DFT results

With DFT (PBEsol), we obtain for Al3 Fe4 Ga1 in Pmmm a largest spin polarisation along any direction of a current that phonons alone scatter of 0.00 %, a size of the mean spin polarisation of a current that phonons alone scatter of 0.00 % and a phonon-limited resistivity at 300 K along the best direction of 33.08 μΩ cm.